First-principles data

At the SevenNet-0 (machine-learned potential) level, orthorhombic In₂NiIr₂Ti₃Si (Ama2) shows a highest zone-centre vibration of the computed cell of 253.2 cm⁻¹ and an energy relative to the Amm2 order of 60.70 meV/atom.
At the PET-OMat-S (machine-learned potential) level, tetragonal CdPb₃Se₄ (I4/mmm) (I4/mmm ordering) shows a highest zone-centre vibration of the computed cell of 148.4 cm⁻¹ and an energy relative to the P4/mmm order of 2.915 meV/atom.
According to PET-MAD-S 1.6 (machine-learned potential), cubic RhLuNaSb (P4̄3m) has a highest zone-centre vibration of the computed cell of 237.3 cm⁻¹ and an energy relative to the F-43m order of 83.03 meV/atom.
At the PET-OMat-S (machine-learned potential) level, tetragonal RuTlCsBr₆ (P4₂/mmc) shows a highest zone-centre vibration of the computed cell of 226.2 cm⁻¹ and an energy relative to the F-43m order of -1.751 meV/atom.
According to PET-MAD-S 1.6 (machine-learned potential), monoclinic CuAsN₂ (C2) has a highest zone-centre vibration of the computed cell of 776.2 cm⁻¹ and an energy relative to the I-42d order of 137.6 meV/atom.
At the MACE-MPA-0 (machine-learned potential) level, AuCu3-type Al₃Pu (under biaxial strain of +3% in the (001) plane) shows a highest zone-centre vibration of the computed cell of 224.8 cm⁻¹, an energy relative to the unstrained cell of 15.86 meV/atom and a mean in-plane stress, positive in tension of 4.066 GPa.
According to SevenNet-0 (machine-learned potential), tetragonal AlNi₂Cr (P4₂/mmc) has a highest zone-centre vibration of the computed cell of 380.4 cm⁻¹ and an energy relative to the Fm-3m order of 102.7 meV/atom.
At the HISS level, tetragonal NiY₂O₄ (I4/mmm) shows a highest zone-centre vibration of the computed cell of 875.4 cm⁻¹ and a largest spin moment on one atom of 1.661 μB.
At the SevenNet-0 (machine-learned potential) level, monoclinic BiCu₂LaO₂Te₂ (Cm) shows a highest zone-centre vibration of the computed cell of 404.7 cm⁻¹ and an energy relative to the P4mm order of -2.638 meV/atom.
According to SevenNet-0 (machine-learned potential), Rb2BaIrO4 (P-4m2) has a highest zone-centre vibration of the computed cell of 701.1 cm⁻¹.
At the GGA-PBEsol level, sinoite (Si₂N₂O) shows a highest zone-centre vibration of the computed cell of 1059 cm⁻¹.
According to PET-OMat-S (machine-learned potential), rhombohedral SnCd₂Pb₂Se₅ (R3m) (12% unlike-species pairs, R3m ordering) has a highest zone-centre vibration of the computed cell of 155.1 cm⁻¹ and an energy relative to the R-3m order with 0% unlike pairs of -0.666 meV/atom.
At the GGA-PBEsol level, tetragonal ordered Sr₀.₅Ca₀.₅B₂C₂ (P4/mcc) shows a highest zone-centre vibration of the computed cell of 1284 cm⁻¹, an energy relative to the I422 order of -1.265 meV/atom and a hole mass (harmonic mean over directions) of 0.558 m_e.
At the MACE-MPA-0 (machine-learned potential) level, LiGa3 (Pm-3m) shows a highest zone-centre vibration of the computed cell of 275.4 cm⁻¹.
According to PET-OMAD-S (machine-learned potential), K2TeI2Br2 (P42/mnm) has a highest zone-centre vibration of the computed cell of 177.4 cm⁻¹ and an energy relative to the Fmmm order of 11.15 meV/atom.
According to MACE-MPA-0 (machine-learned potential), orthorhombic HgAg₂GeO₄ (Aem2) has a highest zone-centre vibration of the computed cell of 655.6 cm⁻¹ and an energy relative to the Fmm2 order of 5.883 meV/atom.
According to MACE-MPA-0 (machine-learned potential), orthorhombic Ni₂Li (Imma) has a highest zone-centre vibration of the computed cell of 527.8 cm⁻¹.
According to SevenNet-0 (machine-learned potential), NiAs-type VS (P63/mmc) has a highest zone-centre vibration of the computed cell of 373.1 cm⁻¹.